HfOS [R-3m], temperature: 300, doping: 20 / r2SCAN / conductivity effective mass at an electron concentration of 10²⁰ cm⁻³ and 300 K: 1.67 m_0 / n-type Nv*K* at room temperature and a carrier density of 10²⁰ cm⁻³: 3.7 / (S²σ)_max for electron doping along the highest-PF axis (CRTA, τ = 10 fs, T = 300 K): 25.4 μW/(cm K²) / hole conductivity effective mass m*c (p = 10²⁰ cm⁻³, T = 300 K): 1.84 m_0 / complexity factor Nv*K* at a hole doping level of 10²⁰ cm⁻³ and T = 300 K: 1.9 / peak thermoelectric power factor (PF) for holes along the most favourable axis at room temperature with a constant relaxation time of 10 fs: 17.9 μW/(cm K²)
ordered Na₀.₅Li₀.₅ZnBi [P3̄m1, no. 164], temperature: 300, doping: 20 / r2SCAN / conductivity effective mass at an electron concentration of 10²⁰ cm⁻³ and 300 K: 0.16 m_0 / n-type Nv*K* at room temperature and a carrier density of 10²⁰ cm⁻³: 11.6 / (S²σ)_max for electron doping along the highest-PF axis (CRTA, τ = 10 fs, T = 300 K): 26.4 μW/(cm K²) / hole conductivity effective mass m*c (p = 10²⁰ cm⁻³, T = 300 K): 0.21 m_0 / complexity factor Nv*K* at a hole doping level of 10²⁰ cm⁻³ and T = 300 K: 15.8 / peak thermoelectric power factor (PF) for holes along the most favourable axis at room temperature with a constant relaxation time of 10 fs: 41.1 μW/(cm K²)
sodium palladium hydride Na₂PdH₆ [Fm3̄m, no. 225], temperature: 300, doping: 20 / r2SCAN / conductivity effective mass at an electron concentration of 10²⁰ cm⁻³ and 300 K: 0.45 m_0 / n-type Nv*K* at room temperature and a carrier density of 10²⁰ cm⁻³: 2.9 / (S²σ)_max for electron doping along the highest-PF axis (CRTA, τ = 10 fs, T = 300 K): 8.3 μW/(cm K²) / hole conductivity effective mass m*c (p = 10²⁰ cm⁻³, T = 300 K): 1.35 m_0 / complexity factor Nv*K* at a hole doping level of 10²⁰ cm⁻³ and T = 300 K: 15.0 / peak thermoelectric power factor (PF) for holes along the most favourable axis at room temperature with a constant relaxation time of 10 fs: 60.2 μW/(cm K²)
zincblende HgSe [F4̄3m, no. 216], temperature: 300, doping: 20 / r2SCAN / conductivity effective mass at an electron concentration of 10²⁰ cm⁻³ and 300 K: 0.23 m_0 / n-type Nv*K* at room temperature and a carrier density of 10²⁰ cm⁻³: 0.6 / hole conductivity effective mass m*c (p = 10²⁰ cm⁻³, T = 300 K): 0.69 m_0 / complexity factor Nv*K* at a hole doping level of 10²⁰ cm⁻³ and T = 300 K: 1.6 / peak thermoelectric power factor (PF) for holes along the most favourable axis at room temperature with a constant relaxation time of 10 fs: 5.8 μW/(cm K²)
potassium barium phosphide KBaP [F4̄3m, no. 216], temperature: 300, doping: 20 / r2SCAN / conductivity effective mass at an electron concentration of 10²⁰ cm⁻³ and 300 K: 1.05 m_0 / (S²σ)_max for electron doping along the highest-PF axis (CRTA, τ = 10 fs, T = 300 K): 29.2 μW/(cm K²) / complexity factor Nv*K* at a hole doping level of 10²⁰ cm⁻³ and T = 300 K: 6.1 / peak thermoelectric power factor (PF) for holes along the most favourable axis at room temperature with a constant relaxation time of 10 fs: 31.1 μW/(cm K²)
thallium gallium arsenide TlGaAs₂ [Pmc2₁, no. 26], temperature: 300, doping: 20 / r2SCAN / conductivity effective mass at an electron concentration of 10²⁰ cm⁻³ and 300 K: 0.16 m_0 / n-type Nv*K* at room temperature and a carrier density of 10²⁰ cm⁻³: 3.0 / (S²σ)_max for electron doping along the highest-PF axis (CRTA, τ = 10 fs, T = 300 K): 1.5 μW/(cm K²) / hole conductivity effective mass m*c (p = 10²⁰ cm⁻³, T = 300 K): 0.53 m_0 / complexity factor Nv*K* at a hole doping level of 10²⁰ cm⁻³ and T = 300 K: 0.8 / peak thermoelectric power factor (PF) for holes along the most favourable axis at room temperature with a constant relaxation time of 10 fs: 5.4 μW/(cm K²)
praseodymium phosphide PrP [Fm3̄m, no. 225] / r2SCAN (remark: 4f levels left out) / conductivity effective mass at an electron concentration of 10²⁰ cm⁻³ and 300 K: 0.18 m_0 / hole conductivity effective mass m*c (p = 10²⁰ cm⁻³, T = 300 K): 0.29 m_0 / n-type Nv*K* at room temperature and a carrier density of 10²⁰ cm⁻³: 3.7 / complexity factor Nv*K* at a hole doping level of 10²⁰ cm⁻³ and T = 300 K: 3.0 / undoped Seebeck coefficient at room temperature on which both scattering models agree: -4 uV/K
ordered HfBr₀.₅Cl₀.₅ [R3m, no. 160], temperature: 300, doping: 20 / PBE / conductivity effective mass at an electron concentration of 10²⁰ cm⁻³ and 300 K: 1.03 m_0 / n-type Nv*K* at room temperature and a carrier density of 10²⁰ cm⁻³: 5.3 / (S²σ)_max for electron doping along the highest-PF axis (CRTA, τ = 10 fs, T = 300 K): 23.8 μW/(cm K²) / hole conductivity effective mass m*c (p = 10²⁰ cm⁻³, T = 300 K): 1.00 m_0 / complexity factor Nv*K* at a hole doping level of 10²⁰ cm⁻³ and T = 300 K: 1.5
sodium copper phosphide Na₃Cu₃P₂ [R3̄m, no. 166], temperature: 300, doping: 20 / r2SCAN / conductivity effective mass at an electron concentration of 10²⁰ cm⁻³ and 300 K: 0.30 m_0 / n-type Nv*K* at room temperature and a carrier density of 10²⁰ cm⁻³: 7.2 / (S²σ)_max for electron doping along the highest-PF axis (CRTA, τ = 10 fs, T = 300 K): 22.6 μW/(cm K²) / hole conductivity effective mass m*c (p = 10²⁰ cm⁻³, T = 300 K): 0.67 m_0 / complexity factor Nv*K* at a hole doping level of 10²⁰ cm⁻³ and T = 300 K: 2.9 / peak thermoelectric power factor (PF) for holes along the most favourable axis at room temperature with a constant relaxation time of 10 fs: 13.1 μW/(cm K²)
Mg₅SiSb₂ [R3̄m, no. 166], temperature: 300, doping: 20 / r2SCAN / conductivity effective mass at an electron concentration of 10²⁰ cm⁻³ and 300 K: 0.26 m_0 / n-type Nv*K* at room temperature and a carrier density of 10²⁰ cm⁻³: 3.6 / (S²σ)_max for electron doping along the highest-PF axis (CRTA, τ = 10 fs, T = 300 K): 8.8 μW/(cm K²) / hole conductivity effective mass m*c (p = 10²⁰ cm⁻³, T = 300 K): 0.49 m_0 / complexity factor Nv*K* at a hole doping level of 10²⁰ cm⁻³ and T = 300 K: 1.0 / peak thermoelectric power factor (PF) for holes along the most favourable axis at room temperature with a constant relaxation time of 10 fs: 7.2 μW/(cm K²)
ordered K₀.₅Li₀.₅ZnBi [P3̄m1, no. 164], temperature: 300, doping: 20 / r2SCAN with spin-orbit coupling / conductivity effective mass at an electron concentration of 10²⁰ cm⁻³ and 300 K: 0.15 m_0 / doping-optimized n-type power factor at room temperature for a 10 fs scattering time: 11.9 μW/(cm K²) / (S²σ)_max for electron doping along the highest-PF axis (CRTA, τ = 10 fs, T = 300 K): 17.6 μW/(cm K²) / hole conductivity effective mass m*c (p = 10²⁰ cm⁻³, T = 300 K): 0.21 m_0 / power factor S²σ at optimal hole doping at room temperature for a relaxation time of 10 fs: 26.1 μW/(cm K²) / peak thermoelectric power factor (PF) for holes along the most favourable axis at room temperature with a constant relaxation time of 10 fs: 37.6 μW/(cm K²)